Computed values

Formula, Case, Method, Remark, Result
clean (111) facet of bixbyite-structured In2O3, "surface In atom (bonded to 5 O, and to Cl of the adsorbate; 0.9 Å below the adsorbate-free surface's top heavy atom; one of 2 alike) beside reacted TiCl4 (split into Cl3Ti (on In and O) and Cl (on In)), coverage = 0.56/nm2", HSE06 ΔSCF on r²SCAN+rVV10 geometries, "its lab check passed, but had no case like this; its calibration, in a metal, may not carry over; other products may be lower", BE(In 3d5/2) relative to E_vac of the surface prior to adsorption (single-line experimental calibration) 449.70 eV
bare Cu(111), "In atom (in C2H6In; bonded to 2 C, and to 3 Cu of the surface) of the adsorbed product of the step InMe3 → InMe2* + Me*, coverage 1.14 per nm²", r²SCAN ΔSCF on r²SCAN+rVV10 geometries, "its lab check passed, but had no case like this; its calibration, in a metal, may not carry over; the product may have lower forms", "In 3d5/2 binding energy (referenced to the Fermi level, calibrated to one measured line) 443.67 eV"